Calculated properties

formula  symmetry  method  result
Rb<sub>3</sub>Y<sub>3</sub>SnSe<sub>8</sub>  R-3m  r2SCAN+rVV10  theoretical direct band gap 0.38 eV; theoretical energy gap including spin-orbit interaction 0.26 eV
SrBe<sub>2</sub>N<sub>2</sub>  I4/mcm  hybrid DFT (HSE06)  theoretical direct band gap 3.19 eV; theoretical energy gap including spin-orbit interaction 3.06 eV
C<sub>15</sub>H<sub>14</sub>N<sub>2</sub>OS  P-1  hybrid DFT (HSE06)  theoretical direct band gap 3.67 eV; theoretical energy gap including spin-orbit interaction 3.60 eV
C<sub>12</sub>H<sub>8</sub>Cl<sub>3</sub>NO<sub>2</sub>S  P-1  hybrid DFT (HSE06)  theoretical direct band gap 4.73 eV; theoretical energy gap including spin-orbit interaction 4.73 eV
Ba<sub>2</sub>AcSbO<sub>6</sub>  R-3  hybrid DFT (HSE06)  theoretical direct band gap 5.68 eV; theoretical energy gap including spin-orbit interaction 5.21 eV; theoretical direct band gap with SOC 5.68 eV
FeC4O4·2H2O  R-3  hybrid DFT (HSE06)  theoretical direct band gap 2.97 eV
PbHfSi<sub>2</sub>O<sub>7</sub>  C2  hybrid DFT (HSE06)  theoretical direct band gap 4.94 eV; theoretical energy gap including spin-orbit interaction 4.59 eV; theoretical direct band gap with SOC 4.59 eV
CaMgCo<sub>2</sub>F<sub>8</sub>  Cmmm  GW (G₀W₀@r2SCAN)  theoretical direct band gap 6.63 eV; theoretical energy gap including spin-orbit interaction 6.62 eV; VBM quasiparticle weight Z 0.76; CBM quasiparticle weight Z 0.76